Computed values

LAK run on AgSn4 (space group C2/m) finished: DOS near EF (about ±0.4 eV) = 0.409 states/eV per atom
GGA-PBEsol run on TiTaO4 (space group P21/c) finished: DOS near EF (about ±0.4 eV) = 0.531 states/eV per atom, spin polarization near the Fermi level = 34.14 %, isotropic shear modulus μ (Hill approximation) = 96.04 GPa, Young's modulus (Voigt–Reuss–Hill average) = 252.0 GPa, largest atomic spin magnetic moment = 0.400 μ_B, νH = 0.312
OFR2 run on Al8C3N4 (space group R-3m), S substituting for N (site 2 of 2), 1 in 12 finished: DOS near EF (about ±0.4 eV) = 0.092 states/eV per atom
GGA-PBEsol run on Co3Sn2Se2 (space group R-3m), Ga substituting for Sn (8-fold site), 1 in 8 finished: DOS near EF (about ±0.4 eV) = 0.645 states/eV per atom, spin polarization near the Fermi level = 4.73 %, largest atomic spin magnetic moment = 0.219 μ_B
MS-PBEl run on Co2PtNi (space group I4/mmm, #139), neutral Ni-on-Pt antisite defect (Ni_Pt), cell size N_atoms = 36 finished: DOS near EF (about ±0.4 eV) = 0.816 states/eV per atom, spin polarization near the Fermi level = -56.85 %, net μ_spin per cell = 43.41 μ_B, largest atomic spin magnetic moment = 1.980 μ_B
HSE run on Ba8Au2AgP (space group P2/m, #10), neutral Au vacancy (V_Au), cell size N_atoms = 24 finished: DOS near EF (about ±0.4 eV) = 0.765 states/eV per atom
TASK run on Ta4B3Sn (space group P63/mmc, #194), neutral Sn-on-Ta antisite defect (Sn_Ta) (6-fold site), cell size N_atoms = 48 finished: DOS near EF (about ±0.4 eV) = 0.238 states/eV per atom
HSE run on Sc2Hf2N3 (space group P-1, #2) finished: DOS near EF (about ±0.4 eV) = 0.251 states/eV per atom
optPBE-vdW run on LaPdZnGe2 (space group I-4m2, #119) finished: DOS near EF (about ±0.4 eV) = 0.282 states/eV per atom
HISS+SOC run on HfTa2Pt2S10 (space group P-1, #2), As incorporated on the S sublattice (As_S) (next to 1 Hf and 2 Ta), sublattice concentration 1/20 finished: DOS near EF (about ±0.4 eV) = 0.211 states/eV per atom
GGA-PBEsol run on SrMgAu (space group Pnma) finished: DOS near EF (about ±0.4 eV) = 0.535 states/eV per atom
GGA-PBEsol run on Ga2NAs (space group Pm, #6), neutral Ga vacancy (V_Ga) (site 3 of 6), cell size N_atoms = 24 finished: DOS near EF (about ±0.4 eV) = 0.206 states/eV per atom
GAM run on Heusler NbCo2Al (space group Fm-3m, #225), Cu incorporated on the Co sublattice (Cu_Co), with 6.25% copper finished: DOS near EF (about ±0.4 eV) = 0.472 states/eV per atom, spin polarization near the Fermi level = 16.70 %, net μ_spin per cell = 14.31 μ_B, largest atomic spin magnetic moment = 1.204 μ_B
GGA-PBEsol run on Fe2Pt4Ni3 (space group C2/m, #12) finished: DOS near EF (about ±0.4 eV) = 1.069 states/eV per atom, spin polarization near the Fermi level = -31.84 %, largest atomic spin magnetic moment = 3.018 μ_B
DFT-LDA run on RhCu5 (space group Pm) finished: DOS near EF (about ±0.4 eV) = 0.578 states/eV per atom
GGA-PBEsol run on purple plague (AuAl2) (space group Fm-3m, #225), W incorporated on the Al sublattice (W_Al), sublattice concentration 1/16 finished: DOS near EF (about ±0.4 eV) = 0.273 states/eV per atom
r2SCAN+D3(BJ)-ATM run on Sc2TaB2 (space group C2/c, #15) finished: DOS near EF (about ±0.4 eV) = 0.682 states/eV per atom
GGA-PBEsol run on Hf4InN3 (space group P63/mmc), neutral In-on-Hf antisite (6-fold site), 48-atom cell finished: DOS near EF (about ±0.4 eV) = 0.238 states/eV per atom
GGA-PBEsol run on Ti6GaC (space group R-3, #148) finished: DOS near EF (about ±0.4 eV) = 1.051 states/eV per atom
mTASK run on L12 Ni3Fe finished: DOS near EF (about ±0.4 eV) = 0.494 states/eV per atom, spin polarization near the Fermi level = -54.62 %, largest atomic spin magnetic moment = 3.354 μ_B; vs experiment: ordered moment 3 μB (for Fe, ordered alloy, approximate value, neutron scattering)
r2SCAN+D3(BJ) run on Hf3TiN (space group Pm-3m, #221) finished: DOS near EF (about ±0.4 eV) = 0.851 states/eV per atom
GGA-PBEsol run on FeZrF6 (space group Fm-3m), neutral Zr vacancy, 32-atom cell finished: DOS near EF (about ±0.4 eV) = 0.373 states/eV per atom, spin polarization near the Fermi level = -31.63 %, net μ_spin per cell = 18.35 μ_B, largest atomic spin magnetic moment = 3.825 μ_B
HSE run on Y3Fe7Si2 (space group C2/m), neutral Y vacancy (16-fold site), 36-atom cell finished: DOS near EF (about ±0.4 eV) = 0.401 states/eV per atom, spin polarization near the Fermi level = -29.89 %, net μ_spin per cell = 44.57 μ_B, largest atomic spin magnetic moment = 2.969 μ_B
HSEsol run on Hf3Fe4In (space group C2/m, #12) finished: DOS near EF (about ±0.4 eV) = 0.433 states/eV per atom
GGA-PBEsol run on Ni3Au3Te8 (space group R-3m, #166), Fe incorporated on the Au sublattice (Fe_Au) (4-fold site), sublattice concentration 1/6 finished: DOS near EF (about ±0.4 eV) = 0.642 states/eV per atom, spin polarization near the Fermi level = -1.67 %, net μ_spin per cell = 1.592 μ_B, largest atomic spin magnetic moment = 2.016 μ_B
r²SCAN run on Co3PtPd2 (space group P3m1, #156), Zn incorporated on the Pd sublattice (Zn_Pd) (site 1 of 2), with 12.5% zinc finished: DOS near EF (about ±0.4 eV) = 0.859 states/eV per atom, spin polarization near the Fermi level = -64.56 %, net μ_spin per cell = 25.52 μ_B, largest atomic spin magnetic moment = 2.124 μ_B
GGA-PBEsol run on CeNi2 (space group Fd-3m), Mn substituting for Ni, 1 in 16 finished: DOS near EF (about ±0.4 eV) = 1.961 states/eV per atom
HSE run on NiPtCu12 (space group P-1, #2) finished: DOS near EF (about ±0.4 eV) = 0.270 states/eV per atom, formation energy referenced to the C2/m phases of NiCu6 and PtCu6 = -6.023 meV atom⁻¹
DFT-LDA run on Ti2WNi (space group Cmmm) finished: DOS near EF (about ±0.4 eV) = 0.965 states/eV per atom
vdW-DF2 run on Hf2ZrN2 (space group R3m), C substituting for N (site 1 of 2), 1 in 14 finished: DOS near EF (about ±0.4 eV) = 0.613 states/eV per atom
r²SCAN run on Au3Ag7Zn (space group P3, #143), neutral Zn-on-Ag antisite defect (Zn_Ag) (next to 9 Ag and 3 Au), cell size N_atoms = 33 (remark: doubtful) finished: DOS near EF (about ±0.4 eV) = 0.251 states/eV per atom
GGA-PBEsol run on Ba3Cr2O8 (space group R-3m, #166), La incorporated on the Ba sublattice (La_Ba) (10-fold site), sublattice concentration 1/6 finished: DOS near EF (about ±0.4 eV) = 0.387 states/eV per atom, spin polarization near the Fermi level = 99.03 %, net μ_spin per cell = 5 μ_B, largest atomic spin magnetic moment = 1.096 μ_B